crystal, space group, system, theory, remark, result
Si, -, "S–Se defect pair (S_Si–Se_Si), overall spin moment 1 μB when the defect charge is +1, 0 μB when it is 0", HISS, depends on the cell's size; such values missed their lab check, "full width at half maximum of the emission band at 0 K for electron capture at charge +1 0.04 eV; PL FWHM (0 K, hole capture, initial charge 0) 0.04 eV"
3C-SiC, -, "Ir incorporated on the Si sublattice, overall spin moment 0 μB when the defect charge is +1, 1 μB when it is 0", HSE06 hybrid DFT, such values missed their lab check, "PL FWHM (0 K, hole capture, initial charge 0) 0.36 eV"
monoclinic HfO2, -, "C–Sn defect pair (C_O–Sn_Hf), on O bonded to 3 Hf at 2.08 Å on average, magnetization 1 μB per cell at charge +3 and 0 μB per cell at charge +2", HISS, it has rearranged away from the named sites; one charge is never the lowest (negative U); such values missed their lab check, full width at half maximum of the emission band at 0 K for electron capture at charge +3 0.64 eV
alpha-Al2O3, #167, "C–H defect pair (C_O–H_i), M_tot = 1 μ_B at q = +2, M_tot = 0 μ_B at q = +1, metastable state at q = +2", DD-r2SCAN, one charge is never the lowest (negative U); such values missed their lab check, "full width at half maximum of the emission band at 0 K for electron capture at charge +2 0.92 eV; PL FWHM (0 K, hole capture, initial charge +1) 0.78 eV"
alpha-quartz SiO2, P3221, "F on O's site next to a vacancy of O, net spin 1 μB at charge +2 and 0 μB at charge +1, in a metastable form at charge +1", DD-r2SCAN, one charge is never the lowest (negative U); the pair isn't bound at some charges; such values missed their lab check, "full width at half maximum of the emission band at 0 K for electron capture at charge +2 0.69 eV; PL FWHM (0 K, hole capture, initial charge +1) 0.61 eV"
ordered Hf0.5Zr0.5O2, #7, "Al–H defect pair (Al_Zr–H_i), M_tot = 1 μ_B at q = -1, M_tot = 0 μ_B at q = -2, metastable state at q = -2", DD-r2SCAN, one charge is never the lowest (negative U); the host also self-traps holes; such values missed their lab check, "PL FWHM (0 K, hole capture, initial charge -2) 0.50 eV"
A-La2O3, -, "Co incorporated on the La sublattice, overall spin moment 4 μB when the defect charge is 0, 3 μB when it is -1", HSE06 hybrid DFT, such values missed their lab check, full width at half maximum of the emission band at 0 K for electron capture at charge 0 0.55 eV
cubic Y2O3, Ia-3, "Co on Y's site, on the Y site with 6 O neighbours at a mean 2.28 Å, net spin 3 μB at charge +1 and 4 μB at charge 0, in a metastable form at charge +1", HSE06 hybrid DFT, the same atoms are lower as another defect; such values missed their lab check, full width at half maximum of the emission band at 0 K for electron capture at charge +1 0.55 eV